Calculated properties

With r2SCAN+rVV10, we obtain for the reaction Hf(NO3)4 → HfN4O12* (with its ring open) on clean Co(0001) surface (cell footprint 0.84 nm²) (remark: not checked against measurements) an adsorbed-product state energy with respect to the isolated reactants (with annealing of the surface) of -4.79 eV.

With transition-state theory on optB88-vdW//r2SCAN+rVV10, we obtain for MoCl5 adsorbed on a full inhibitor layer of (dimethylamino)trimethylsilane (bound by SiMe3(NMe2) → SiC5H14N* + ½ H2; 1.9 per nm²), less one molecule per cell, on bare Ru(0001) (1.57 nm² cell, gas at 10 Pa) (remark: not checked against measurements; with estimated vibrations) a lg θeq for molecular adsorption at 400 °C, with no reactions considered of 0.0.

Calculations on Ti3B4 (space group Immm) (r²SCAN geometry, a < b < c setting) with r²SCAN yield a Sharvin conductance per unit area through the (001) plane of 0.405 ×10¹⁵ S/m², a Sharvin conductance per unit area through the (100) plane of 0.722 ×10¹⁵ S/m², a Sharvin conductance per unit area through the (010) plane of 0.418 ×10¹⁵ S/m², a Sharvin conductance per unit area through the (110) plane of 0.616 ×10¹⁵ S/m², a Sharvin conductance per unit area through the (101) plane of 0.712 ×10¹⁵ S/m² and a Sharvin conductance per unit area through the (011) plane of 0.421 ×10¹⁵ S/m².

Calculations on MoO2Cl2 adsorbed on a full inhibitor layer of pyridine (bound by pyridine → pyridine*; 2.1 per nm²) on amorphous SiO2 with 4.1 OH per nm² (1.45 nm² cell, gas at 10 Pa) with transition-state theory on optB88-vdW//r2SCAN+rVV10 (remark: not checked against measurements; one patch of a glass that a learned potential made; the slab has a lower form; with estimated vibrations) yield a lg θeq for molecular adsorption at 400 °C, with no reactions considered of -5.5.

With r²SCAN, we obtain for an O atom (bonded to 1 In and 2 Ga; 3.10 Å from the defect) at interstitial H (charge -1; as a hydroxyl; nearest metals Ga at 2.3 Å, Ga at 2.4 Å, In at 2.6 Å, Ga at 2.8 Å and Ga at 3.0 Å) in a-InGaO (In:Ga = 1:5) (remark: such values missed their lab check; a learned potential made the glass; metals trap two of the electrons, and in HSE06 such forms are almost never as stable as charge +1) an oxygen-17 quadrupolar coupling C_Q of 4.69 MHz and an asymmetry ηQ of the quadrupole coupling tensor of 0.43.

With r2SCAN+rVV10, we obtain for the band of the antisymmetric Si-N stretch of NH bonded to two Si (mixed with the bend of NH bonded to two Si; one mode per cell) at the reacting site after the step N-H* + MoCl5 → N-MoCl4* + HCl on β-Si3N4(0001) surface terminated with 6.0 NH2 and 6.0 NH per nm² (cell covering 1.5 square nanometres) (remark: such values missed their lab check in r2SCAN+rVV10; the product may have lower forms; less sure, as it couples to atoms that were held) a harmonic wavenumber of 936 1/cm.

Calculations on an O vacancy plus 2 F near the a-SiO2/a-InGaZnO4 heterointerface, model 2 (1.2 Å from interface 1 on the amorphous InGaZnO4 side) with HSE (remark: one site in one model; the defect moves or rebonds away from this site; a nearby site is lower; a lower structure may be missing; not checked against measurements) yield a passivation reaction energy referenced to F2 molecules, with the Fermi level at mid-gap of amorphous InGaZnO4 (negative = exothermic) of -4.63 eV and a passivation reaction energy (negative if exothermic) from 2 HF, releasing H2, Fermi level at mid-gap of amorphous InGaZnO4 of 1.18 eV.

Calculations on a free-standing (100) nanofilm (thickness 0.71 nm) of cobalt disilicide (space group Fm-3m) (5 atomic planes thick, silicon outermost on each side) with r²SCAN yield a geometry-optimised interlayer separation (layers 1 and 2 from the top) of 1.319 Å, a geometry-optimised interlayer separation (layers 2 and 3 from the top) of 1.314 Å and a geometry-optimised interlayer separation (layers 3 and 4 from the top) of 1.314 Å.

Calculations on an In atom (neighbours O at 2.12, 2.18, 2.23, 2.28 and 2.30 Å; H at 1.91 Å; nearest metal In at 3.15 Å; 1.91 Å from the defect) at interstitial H (charge -1; as H on metal; nearest metals In at 1.9 Å, In at 1.9 Å, In at 3.0 Å, In at 3.1 Å and In at 3.4 Å) in a-InZnO (In:Zn = 2:1) with LAK ΔSCF on r2SCAN geometries (remark: not checked against measurements; a learned potential made the glass; the structure isn't a minimum in HSE06; usually not the lowest form at this charge; without the cell's charged background, about 0.2 eV higher per unit of positive charge) yield a ΔBE(In 3d) relative to the In mean in the defect-free film of -0.15 eV.

With HSE06-D3(BJ)//r2SCAN+rVV10, we obtain for the etch step (*Si)3SiF + H2O(g) → (*Si)2SiF(OH) + *SiH (H2O breaking the Si-Si back bond) on mono-H-terminated Si(111), one H per top-layer Si (simulation cell with a 1.15 nm² cross-section parallel to the surface) (remark: r2SCAN+rVV10 missed its lab check on barriers) an intrinsic barrier from the adsorbed state of 1.80 eV, a relative energy of the transition state, with the separated reactants as zero of 1.59 eV and a backward reaction barrier of 1.68 eV.

With r2SCAN-D4//ωB97X-D3(BJ), we obtain for Rh(CH2CHCH2)(CO)2 + Al(CH3)3 → Rh(CH3)(CO)2 + Al(CH2CHCH2)(CH3)2 (gas-phase ligand exchange) (remark: not checked against measurements) an enthalpy of reaction at 298 K of 149.9 kJ mol⁻¹.

With ωB97M-V/SMD//B3LYP-D4, we obtain for the aqueous-phase attack of the H2F3⁻ ion that cleaves the Si–N bond of SiF3-N(SiH3)2 (a cluster representing silicon nitride) (associative pathway, 3 additional explicit waters, etchant concentration 1 mol/L) (remark: this method missed its lab check; no saddle was found, so a constrained structure stands in for it) a ΔG‡ of TS4 (Si–N bond scission) measured from the separated reactants at 25 °C of -57.1 kJ mol⁻¹.

With ωB97M-V/SMD//B3LYP-D4, we obtain for water-induced Si–F bond scission in the Si(SiH3)3–F cluster model of post-halogen-etch Si in aqueous media (6 additional explicit water molecules, pure water, associative mechanism) (remark: this method missed its lab check) a gas-phase ΔEel part of the activation Gibbs energy at 25 °C of 27.1 kJ mol⁻¹, a solvation part of ΔG_act (continuum model, T = 25 °C) of -14.2 kJ mol⁻¹, a ΔZPE term of the free-energy barrier ΔG‡ at 25 °C of -2.7 kJ mol⁻¹, a thermal correction to ΔH‡ at 25 °C (ZPE not included) of -2.0 kJ mol⁻¹ and a ΔG‡ − ΔH‡ at 25 °C (entropic term, −TΔS‡) of 54.1 kJ mol⁻¹.

Calculations on the gas-phase dissociative electron attachment e⁻ + GeH3Ph → GeH2Ph + H⁻ with B2GP-PLYP-D3(BJ)//ωB97X-D3(BJ) (remark: not checked against measurements) yield a thermochemical threshold Eth(0 K) of 2.96 eV.

Calculations on molybdenum incorporated on the tungsten sublattice in tungsten mononitride (space group Pm-3m) (element-rich limits at μi = μi(pure element) or where a vacancy formation energy reaches zero, other compounds neglected) with optB86b-vdW on r2SCAN geometries (remark: not checked against measurements) yield a solution energy of Mo under W-rich conditions, relative to bulk Mo of -0.03 eV and a solution energy of Mo under N-rich conditions, relative to bulk Mo of -1.11 eV.

With ωB97M-V//ωB97X-D3(BJ), we obtain for the gas-phase dissociation SiCpCl⁺ → SiCp + Cl⁺ (remark: not checked against measurements) a dissociation energy at 0 K of 9.51 eV.

Calculations on one Mo atom on free-standing monolayer h-BN with a four-atom hole (one N and its three neighbours) (where it lands, in a periodic sheet of 68 atoms) with r2SCAN+rVV10 yield a highest occupied eigenvalue aligned to the electrostatic vacuum potential on the atom's side of -5.74 eV and a lowest unoccupied eigenvalue aligned to the electrostatic vacuum potential on the atom's side of -5.01 eV.

With CCSD(T)//PBE0-D3(BJ), we obtain for the gas-phase reaction AsBr → As + Br a DH_298 (bond dissociation enthalpy) of 240.0 kJ mol⁻¹.

Calculations on the Σ21 (111) twist grain boundary in rock-salt TiN with r²SCAN (remark: not checked against measurements) yield a work of separation relative to the crystal's relaxed free surfaces of 5.34 J/m^2 and a bulk cleavage energy on the grain boundary planes of 7.13 J/m^2.

With optB88-vdW on rev-vdW-DF2 geometries, we obtain for an ordered monolayer of the thiol C6H6S (R-SH → RS* + H*, R = phenyl, H* on a surface anion) on clean anatase TiO2(101) surface (5.17 molecules per square nanometre, with 2 in the computational cell) (remark: this kind of calculation missed its lab check; such changes were mostly too negative) a vacuum level shift ΔE_vac on coating, excluding band bending of -1.01 eV.

With PBEsol on HSE06 geometries, we obtain for molybdenum at an interstitial site in baddeleyite-type hafnium oxide (charge -3, spin 1/2, about C1 symmetry, nucleus: O with 4 Hf at 2.17 to 2.28 Å and 1 Mo at 2.23 Å, 2.23 Å from the atom with the most spin) (remark: this charge is never the stable one) an isotropic ¹⁷O hyperfine constant A_iso of -50.0 MHz, an anisotropic ¹⁷O hyperfine coupling constant b (A∥ = a + 2b) of -4.25 MHz, an eQV_zz/h at the ¹⁷O nucleus of -1.61 MHz and a Voronoi spin population of the atom of 0.034 electrons.

With r²SCAN, we obtain for an O atom (bonded to 3 In; 3.10 Å from the defect) at an O vacancy holding one H (charge -1; as H on metal; the missing O was bonded to 3 In and 1 Zn; nearest metals In at 2.1 Å, Zn at 2.3 Å, In at 2.5 Å, In at 2.8 Å and Ga at 3.0 Å) in a-InGaZnO4 (remark: such values missed their lab check; a learned potential made the glass; it may ionize in a larger cell; metals trap two of the electrons, and in HSE06 such forms are almost never as stable as charge +1; includes a lasting rearrangement of the glass) an oxygen-17 quadrupolar coupling C_Q of 6.19 MHz and an asymmetry ηQ of the quadrupole coupling tensor of 0.14.

With r²SCAN, we obtain for P on Ni's site in Ni2Si (space group Pnma) (the 4c Ni site whose nearest neighbor is Si at 2.29 Å) a point-defect relaxation volume from a 192-site supercell calculation of 4.8 Å3, a nearest defect atom–Ni distance of 2.34 Å, an off-centre displacement of the P defect atom from its site of 0.12 Å and a Bader charge of the P defect atom of -0.78 e.

Calculations on Ge on Si's site next to interstitial H in 4H-SiC (space group P63mc) (4H polytype, charge 0, spin 1/2, on the quasi-cubic site of Si, about Cs symmetry) with PBEsol on HSE06 geometries (remark: this charge is never the stable one) yield a total carbon spin population of 0.38 electrons, a total germanium spin population of 0.00 electrons, a total hydrogen spin population of 0.42 electrons and a total silicon spin population of 0.20 electrons.

Calculations on the gas-phase reaction TaCl5(SMe2) → TaCl5 + Me2S with a collision-limit estimate on r2SCAN-D4//PBE0-D3(BJ) (remark: not checked against measurements) yield an upper limit of log10 k∞ (k∞ in s⁻¹) at 200 °C of 8.9, an upper limit of log10 k∞ (k∞ in s⁻¹) at 300 °C of 10.5 and an upper limit of log10 k∞ (k∞ in s⁻¹) at 400 °C of 11.6.

Calculations on the gas-phase dissociative ionization e⁻ + SiH3CH2SiH2Me → SiH2Me + CH2SiH3⁺ (rearranged) + 2 e⁻ (parent molecule: 1,3-disilabutane) with ωB97M-V//ωB97X-D3(BJ) (remark: not checked against measurements) yield a thermochemical threshold Eth(0 K) of 10.71 eV.

Calculations on the gas-phase dissociation GaMe2(SMe) → GaMe(SMe) + CH3 with B2GP-PLYP-D3(BJ)//ωB97X-D3(BJ) (remark: not checked against measurements) yield a bond dissociation energy at 0 K of 3.12 eV.

Calculations on interstitial Cl in α-AlF3 (space group R-3c) with r2SCAN with HSE06 band edges (remark: a lower state may be missing; the host's gap may be too narrow) yield a (+/0) charge transition level above the VBM of 3.22 eV and a (+/0) charge transition level below the CBM of 7.29 eV.

Calculations on an In atom (bonded to 5 O; to 6 O without the defect; 2.37 Å from the defect) at an O vacancy (charge 0; the missing O was bonded to 4 In; nearest metals In at 1.7 Å, In at 2.1 Å, In at 2.2 Å, In at 2.4 Å and Ga at 3.4 Å) in amorphous phase of In-Ga-Zn-O with 3:1:2 cation stoichiometry with LAK on r2SCAN geometries (remark: such values missed their lab check, which had only other elements; a learned potential made the glass; includes a lasting rearrangement of the glass) yield a nuclear quadrupole interaction constant C_Q(¹¹⁵In) of 166 MHz.

Calculations on the gas-phase dissociative electron attachment e⁻ + Ga(OEt)2 → Ga(OEt) + OEt⁻ with r2SCAN-D4//ωB97X-D3(BJ) (remark: not checked against measurements) yield a thermochemical threshold Eth(0 K) of 0.06 eV.

Calculations on an F atom (bonded to B, and to Al of the surface; one of 2 alike) of intact adsorbed BF3 on amorphous Al2O3 with 7.2 F per nm² (coverage 0.90 per nm²) with HSE06 ΔSCF on r2SCAN+rVV10 geometries (remark: not checked against measurements; one small patch, and a learned potential made the glass; the surface is metastable, as it has a lower form; a bond of the surface opens) yield a F 1s core-level shift (CLS) from the line of F bound to B in gas-phase BF3 of -1.35 eV.

Calculations on the initial uptake of bis(cyclopentadienyl)ruthenium after the inhibitor butylphosphonic acid (100 Pa; a layer with a one-molecule gap in each cell wherever it stays, which leaves SiOCH with none) on bare Cu(111) versus methylated amorphous SiO2 (a model of SiOCH), with 2.8 Si-CH3 and 1.4 OH per nm² (precursor partial pressure 10 Pa) with transition-state theory on rev-vdW-DF2//r2SCAN+rVV10 (no better than guessing on published processes) (remark: this method missed its lab check on sticking probabilities; first steps on ideal surfaces, not a film's selectivity; one patch of a glass that a learned potential made; the limits are for a further step that takes 1 s or no time; the slab may have a lower form; this approach missed its lab check on selectivity; uptake on Cu(111) is rough; uptake on SiOCH may be too low) yield a lower bound on the uptake rate on Cu(111) relative to that on SiOCH at 150 °C, as log10 of -19.1 and an upper limit of log10(R_Cu(111)/R_SiOCH) for uptake at 150 °C of -17.5.